DFT results

With r²SCAN+rVV10, we obtain for rhombohedral Eu<sub>2</sub>SBr<sub>2</sub> [R-3m, no. 166] a mean electron mass of 0.64 electron masses.